crystal, space group, case, theory, remark, result, experiment
HgMgSe2, P3m1, -, PBE+D3, -, formation energy -0.80 eV/atom, -
IrRu7Ge2Si6, Pm, -, PET-OMat-S (machine-learned potential), -, formation energy -0.49 eV/atom, -
CdS, P3m1, -1.5% biaxial strain in the (0001) plane, DFT-PBEsol, -, electron effective mass 0.11 m_e, "unstrained CdS (wurtzite, zincblende): electron mass = 0.21 m_e (300 K)"
Rh₃Si₂, "P3̄m1, trigonal", under biaxial strain of -2% in the (0001) plane, DFT-PBEsol, -, "density of states within about 0.2 eV of the Fermi level 0.242 states/eV per atom; energy relative to the unstrained cell 11.18 meV/atom; mean in-plane stress, positive in tension -6.231 GPa", -
TiW₂HfO₈, "P2/m, monoclinic", under biaxial strain of -2.4% in the (001) plane, PET-OMat-S (machine-learned potential), doubtful: it relaxed to a cell whose proportions differ from the given one's by over 8%, volume 11.8 Å³/atom, -
TiO₂, "Fd3̄m, cubic", +2.4% biaxial (001) strain at constant perpendicular cell length, PBE+U, -, computed band gap 3.27 eV, unstrained TiO2 (phase not stated): band gap = 3.2 eV (pure)
TaVGe₂, "Pmm2, orthorhombic", -, DFT-PBEsol, -, density 10.24 g/cm³; mean distance to the nearest neighbour 2.620 Å; lattice constant a 3.088 Å; lattice constant b 4.025 Å; lattice constant c 4.922 Å; mean distance from the V site to its 12 nearest neighbours 2.789 Å, -
alpha-NiS, -, -, DFT-r2SCAN, doubtful, mean Fermi velocity 3.682 10⁵ m/s, -
PdCoFe₂, "Pmmm, orthorhombic", -, DFT-PBEsol, -, density of states within about 0.2 eV of the Fermi level 1.017 states/eV per atom; mean Fermi velocity 2.884 10⁵ m/s; spin polarisation near the Fermi level -69.56 %; largest spin moment on one atom 2.738 μB, -
Ti₂PbSrO₆, "P4/mmm, tetragonal", -1% [001] uniaxial strain, DFT-PBE, -, mean transverse strain 0.275 %, -
Ge2SiN4, P21/m, +3% uniaxial strain along [001], PET-MAD-S 1.6 (machine-learned potential), -, volume 11.8 Å³/atom, -
NiRuSi₄, "R3̄m, rhombohedral", -, PET-OMat-S (machine-learned potential), without LO-TO splitting, highest zone-center phonon 344 cm-1, -